PBE+D3(BJ) predicts that an atomically thin sheet of Hf₂SnS₃Se₃ (Cm) (1 layer) has an ionization potential of 5.87 eV.
GGA-PBE predicts that the (112̄0) surface plane of RbScO₂ (R3̄m) (9.6 Å film) has an ionization potential of 3.40 eV.
PBE+D3(BJ) predicts that the (0001) surface plane of beta-Si₃N₄ (5.8 Å film) has an ionization potential of 6.18 eV.
GGA-PBEsol predicts that a sheet of As2Te3 has an ionization potential of 4.48 eV.
vdW-DF-cx predicts that the (100) surface plane of Pb₄SnSe₅ (I4/mmm) (8.6 Å film) has an ionization potential of 4.49 eV.
GGA-PBEsol predicts that the (100) surface plane of MgCd₂S₃ (Pmn2₁) (6.1 Å film) has an ionization potential of 6.00 eV.
GGA-PBE gives an atomically thin sheet of Pt₄Tl₂Bi₃I₃ (Cm) (2 layers) (remark: doubtful) an ionization potential of 4.50 eV.
r2SCAN meta-GGA gives the (110) surface plane of ordered Rb₀.₅Na₀.₅F (P4/mmm) (7.9 Å film) an ionization potential of 5.76 eV.
r2SCAN meta-GGA predicts that the (001) surface plane of rock-salt LaAs (Fm3̄m) (12.2 Å film) has an ionization potential of 3.82 eV.
GGA-PBE predicts that the (010) surface of BaSnS2 (P21/c) (18.0 Å film) has an ionization potential of 3.67 eV.
GGA-PBEsol predicts that the (0001) surface plane of rhombohedral In₂O₃ (12.3 Å film) has an ionization potential of 6.66 eV. When In2O3 (Ia-3) is measured, the ionisation energy is 8.15 eV.
GGA-PBE predicts that the (010) surface plane of ZrSiN₂O (Cc) (8.6 Å film) has an ionization potential of 5.98 eV.
GGA-PBE predicts that the (010) surface plane of Pt₃Se₂Te₄ (Cm) (4.0 Å film) has an ionization potential of 5.05 eV.
DFT-LDA gives an atomically thin sheet of brucite (H₂MgO₂) (2 layers) an ionization potential of 4.67 eV.
LAK predicts that a thin film exposing the (100) face of Mg₂Ge₃O₈ (about 10 Å thick (on the ordered crystal's own axes), with Zn for the outermost Mg) has an ionization potential of 7.13 eV.
HSE06 hybrid DFT gives the (001) surface plane of monteponite (CdO) (9.4 Å film) an ionization potential of 5.71 eV.